According to rev-vdW-DF2, WVSe4 (space group P-6m2) has a volume of 20.3 A^3/atom.